compound  symmetry  case  theory  remark  result
InAl2N2As  No. 156  (11-20) surface, 7.0 Å thin film  LDA  -  electron affinity 4.66 eV
ordered In0.25Ga0.75P  No. 156  (11-20) surface, 9.9 Å thin film  GGA-PBEsol  -  ionization energy 5.35 eV
La2AsN  No. 123  -  HSE03  -  calculated band gap 0.00 eV
In4AlP4As  No. 8  -  B3LYP  -  calculated band gap 1.80 eV
TaNb3O8  Pmmm  -  HSE  -  calculated band gap 0.00 eV
CuZnH3  No. 221  -  RPBE  -  density of states within about 0.4 eV of the Fermi level 0.208 states/eV per atom; elastic constant C11 46.50 GPa; elastic constant C12 69.79 GPa; elastic constant C44 -34.19 GPa
BiSbSe3  No. 160  sheet, number of layers: 2  RPBE+D3  doubtful  ionization energy 5.34 eV
AlBN2  No. 156  -  LAK  doubtful: it includes the strain energy of another functional's geometry  formation energy -1.06 eV per atom
Li11Mg  No. 187  neutral Li monovacancy (V_Li) (site 3 of 6), calculated in a cell of 48 atoms  rSCAN  -  density of states within about 0.4 eV of the Fermi level 0.420 states/eV per atom
MoCo2B4  No. 71  (001) surface, 18.5 Å thin film  PET-OMat-S (machine-learned potential)  -  surface energy 2.28 J/m²
K2HgO2  No. 139  (110) surface, 8.3 Å thin film  GGA-PBEsol  -  electron affinity 1.96 eV
TaIrTe4  No. 31  sheet, 1-layer  PBE+D3(BJ)  -  cleavage energy 0.60 J/m²
GeSiN2O  No. 9  -  HSE  -  calculated band gap 5.50 eV
ordered Cd0.5Zn0.5Te  No. 156  (11-20) surface, 6.8 Å thin film  GGA-PBE  -  calculated smallest direct gap 1.875 eV
AgCuNiSn  -  (110) film, approximately 9 Å thick  GGA-PBE  -  work function 4.35 eV
rutile SnO2  P42/mnm  (100) surface, 7.2 Å film  GGA-PBEsol  -  mean distance to the nearest neighbour 2.031 Å; distance between the film's outermost nuclei 6.894 Å; shortest distance between two atoms 2.012 Å